## O-site F dopant in a-InGaZnO4, O site originally coordinated by two Ga at 1.84 and 1.88 Å and one Zn at 2.03 Å
HSE06 hybrid DFT results
remark: a learned potential made the glass; not checked against measurements; one site in one model
reaction energy Er for occupying the vacant O site from ½F2 (charge state going from 0 to +1, electron chemical potential at the CBM, negative if downhill): -4.08 eV
reaction energy Er for occupying the vacant O site from ½F2 (charge state going from +2 to +1, electron chemical potential at the CBM, negative if downhill): -4.21 eV